Computed values

[rev-vdW-DF2//r2SCAN+rVV10] Zr(NEt2)4 adsorbed on α-cristobalite SiO2(101) with 4.9 single silanols per nm², coverage 0.61 per nm², intact (remark: the same calculation in r2SCAN+rVV10 missed its lab check; at best metastable, as a reacted form is lower in r2SCAN+rVV10): electronic adsorption energy ΔE_ads, exothermic negative = -0.98 eV
[rev-vdW-DF2//r2SCAN+rVV10] H2S on the Si(100)-(2×1):Br surface, one Br on every dimer atom, non-dissociative adsorption, θ = 0.85 nm⁻² (remark: not checked against measurements): electronic adsorption energy ΔE_ads, exothermic negative = -0.17 eV